DFT results

AgNiO2 in C2/m was studied in r2SCAN+rVV10 (remark: doubtful: a missing or small moment may come from starting with too little spin, or none), where its density of states within about 0.2 eV of the Fermi energy equals 0.222 states/eV per atom. Within r²SCAN, the (11-20) surface of Ag2Cu7 in R-3 (6.8 Å film) is found to have an average nearest-neighbour interatomic distance of 2.486 angstrom, a geometric slab thickness excluding atomic radii of 5.610 angstrom and a shortest nearest-neighbor distance of 2.422 angstrom. A (11-20)-oriented film of KCuTe (roughly 11 angstroms thick, using the ordered phase's crystallographic axes, outermost potassium atoms replaced by sodium) was studied in LDA, where its ionization potential (IP) equals 4.64 eV. Within rev-vdW-DF2, Zn2Ga4SeS7 in Pm, monoclinic is found to have a volume of 20.7 A^3/atom. A neutral zinc monovacancy (8-fold site) in Ca2AgZn5 in P2_1/m, monoclinic (32-atom cell, chemical potentials of the pure elements) was studied in HSE (remark: doubtful: it includes the strain energy of another functional's geometry), where its defect formation enthalpy ΔH_f equals 0.95 eV. Cd substituting for Ag in Cr2AgSe4 in I41/amd (1 in 4) was studied in GGA-PBEsol, where its density of states within about 0.4 eV of the Fermi energy equals 0.367 states/eV per atom, its spin polarization around the Fermi energy equals 66.53 %, its total magnetic moment per cell equals 21.38 Bohr magnetons and its maximum atom-resolved spin moment equals 2.847 Bohr magnetons. Within SevenNet-l3i5 (machine-learned potential), a neutral iron-on-ruthenium antisite defect in RuFe2Al3 in P4/mmm, tetragonal (24-atom cell, chemical potentials of the pure elements) (remark: doubtful: it relaxed to a cell whose proportions differ from the given one's by over 8%) is found to have a defect formation enthalpy ΔH_f of 0.67 eV. Within PET-OMat-S (machine-learned potential), a neutral selenium monovacancy (site 3 of 9) in MoV4SSe9 in R3m, rhombohedral (45-atom cell, chemical potentials of the pure elements) (remark: doubtful: it includes the strain energy of another functional's geometry) is found to have a defect formation enthalpy ΔH_f of 1.31 eV. Within PBEsol+DMFT, HCoOCl in P6_3mc, hexagonal is found to have a largest screened d-shell local moment in the paramagnetic phase of 2.889 Bohr magnetons and a max. d-shell μ_inst of 2.908 Bohr magnetons. Zr2S3OI4 in P1, triclinic was studied in rev-vdW-DF2, where its volume equals 29.3 A^3/atom. Within rSCAN, Sn3WSe8 in P-3m1, trigonal (remark: doubtful: it includes the strain energy of another functional's geometry) is found to have an energy relative to the composition-weighted average of SnSe2 and WSe2 in their P-3m1 forms of 44.53 meV atom⁻¹. PdB11Si4 in P1 (far pair) was studied in r²SCAN, where its closest separation of the Pd atom pair equals 3.909 angstrom.